According to r²SCAN, Al₂Se₅ (space group I4/m, tetragonal) (-1% biaxial strain in the (001) plane) has a low-frequency dielectric constant of 22.1. At the GGA-PBEsol level, AuNa₃S₂ (space group R-3c, rhombohedral) shows a low-frequency dielectric constant of 8.0. According to r²SCAN, AlIrTaLi (space group F-43m, cubic) (+4.5% biaxial strain in the (001) plane) (remark: doubtful) has a low-frequency dielectric constant of 35.0. At the GGA-PBEsol level, In3GaTeS3 (space group Pm) (+1.5% biaxial strain in the (001) plane) (remark: doubtful) shows a low-frequency dielectric constant of 22.9. According to GGA-PBEsol, PbSWO₆ (space group P3, trigonal) has a low-frequency dielectric constant of 17.8. According to r²SCAN, Cs2Al2P2S (space group C2/m) has a low-frequency dielectric constant of 9.7. According to GGA-PBEsol, SnBa₄Ge₃O₁₂ (space group P1, triclinic) has a low-frequency dielectric constant of 13.8. At the r²SCAN level, WInLu₅O₁₂ (space group P1, triclinic) shows a low-frequency dielectric constant of 25.0.